Crystal & System & Method & Remark & Infrared band strength per cell, summed over the two in-plane axes [km/mol] \\
\hline
a-SiO₂ with 4.1 surface OH sites per nm² & band of the scissor of CH2 bonded to C and O (mixed with the antisymmetric deformation of CH3 bonded to C; one mode per cell) at the reacting site after the step O-H* + SiMe3(OEt) → O-SiMe2(OEt)* + CH4, 1.5 nm² supercell & DFT-PBEsol & not checked against measurements; one small patch, and a learned potential made the glass; the product may have lower forms; rough, from few k-points & 4.6 \\